crystal, space group, case, method, remark, result
reduced-density amorphous InGaZnO4 (ρ = 5.53 g cm⁻³), -, "Ga atom (neighbours O at 1.85, 1.89, 1.91 and 2.03 Å; H at 1.69 Å; nearest metal In at 2.95 Å; 1.69 Å from the defect) at an O vacancy holding one H (charge -1; as H on metal; the missing O was bonded to 3 In and 1 Ga; nearest metals Ga at 2.0 Å, In at 2.2 Å, In at 2.3 Å, In at 2.7 Å and In at 3.0 Å)", HSE06 ΔSCF on r²SCAN geometries, "not checked against measurements; a learned potential made the glass; metals trap two of the electrons, and in HSE06 such forms are almost never as stable as charge +1; without the cell's charged background, about 0.2 eV higher per unit of positive charge", core-level Ga 2p binding-energy shift (relative to its element's mean in the defect-free film) -0.34 eV
beta-gallium(III) oxide, #12, "N_i, charge -1, on the O site with 3 Ga at 1.84 to 1.94 Å, atom: Ga with 5 O at 1.95 to 2.10 Å and 1 N at 1.99 Å, 2.0 Å from the defect", r²SCAN ΔSCF, "such values missed their lab check, which had only other elements", core-level Ga 2p binding-energy shift (relative to the same site in the perfect crystal) -0.49 eV; core-level Ga 2p binding-energy shift (relative to the mean over Ga's sites in the perfect crystal) -0.54 eV; initial-state part of the Ga 2p shift (relative to the same site in the perfect crystal) -0.35 eV; final-state (screening) part of the Ga 2p shift (relative to the same site in the perfect crystal) -0.14 eV